{"formula": "tetragonal In₅Ir", "sg": "No. 140", "case": "(100) surface plane, t_film = 10.6 Å", "xc": "DFT-r2SCAN", "surface formation energy [J/m²]": 0.6}
{"formula": "trigonal CCrMoN", "sg": "No. 156", "case": "(112̄0) surface plane, t_film = 8.3 Å", "xc": "DFT-PBEsol", "surface formation energy [J/m²]": 2.7}
{"formula": "monoclinic F₂MnO", "sg": "No. 14", "case": "(010) surface plane, t_film = 12.3 Å", "xc": "DFT-HSE06", "remark": "doubtful: it includes the strain energy of another functional's geometry", "surface formation energy [J/m²]": 0.3}
{"formula": "monoclinic Ge₃Sn₂Te₅", "sg": "No. 8", "case": "(010) surface plane, t_film = 4.3 Å", "xc": "DFT-PBEsol", "surface formation energy [J/m²]": 0.3}
{"formula": "monoclinic Ge₂SeSnTe₂", "sg": "No. 8", "case": "(010) surface plane, t_film = 6.3 Å", "xc": "DFT-PBEsol", "surface formation energy [J/m²]": 0.4}
{"formula": "hexagonal RhSn", "sg": "No. 194", "case": "(112̄0) surface plane, t_film = 7.8 Å", "xc": "DFT-HSE06", "remark": "doubtful: it includes the strain energy of another functional's geometry", "surface formation energy [J/m²]": 1.4}
{"formula": "trigonal AuPdSbSn", "sg": "No. 156", "case": "(112̄0) surface plane, t_film = 6.3 Å", "xc": "DFT (LDA)", "remark": "doubtful: it includes the strain energy of another functional's geometry", "surface formation energy [J/m²]": 1.0}
{"formula": "tetragonal Ba₅CaMg₄", "sg": "No. 123", "case": "(101) surface plane, t_film = 12.7 Å", "xc": "AM05", "remark": "doubtful: it includes the strain energy of another functional's geometry", "surface formation energy [J/m²]": 0.7}
{"formula": "hcp Sn", "sg": "P63/mmc", "case": "(10-11) surface, 10.2 Å film", "xc": "DFT-HSE06", "remark": "doubtful: it includes the strain energy of another functional's geometry", "surface formation energy [J/m²]": 0.4, "experiment": "Sn (phase not stated): mean surface energy = 0.685 J/m² (at high temperature, zero creep)"}
{"formula": "CoNiCu2", "sg": "P3m1", "case": "(11-20) surface, 3.7 Å film", "xc": "DFT-PBEsol", "surface formation energy [J/m²]": 2.3}
{"formula": "trigonal AlAsInSb", "sg": "No. 156", "case": "(112̄0) surface plane, t_film = 8.6 Å", "xc": "DFT-PBEsol", "surface formation energy [J/m²]": 0.4}
{"formula": "tetragonal Ag₄Cu", "sg": "No. 123", "case": "(101) surface plane, t_film = 8.4 Å", "xc": "DFT-PBEsol", "surface formation energy [J/m²]": 1.3}
{"formula": "monoclinic AgScSrTe₃", "sg": "No. 11", "case": "(001) surface plane, t_film = 9.5 Å", "xc": "HISS+SOC", "remark": "doubtful: it includes the strain energy of another functional's geometry", "surface formation energy [J/m²]": 0.3}
{"formula": "Mn3Ni", "sg": "P63/mmc", "case": "(10-10) surface, 12.8 Å film", "xc": "DFT-PBEsol", "surface formation energy [J/m²]": 3.1}
{"formula": "orthorhombic GePtZr", "sg": "No. 62", "case": "(001) surface plane, t_film = 3.8 Å", "xc": "MACE-MPA-0 (machine-learned potential)", "surface formation energy [J/m²]": 1.7}
{"formula": "monoclinic AsIn₃P₂", "sg": "No. 5", "case": "(100) surface plane, t_film = 18.9 Å", "xc": "DFT-r2SCAN", "surface formation energy [J/m²]": 0.7}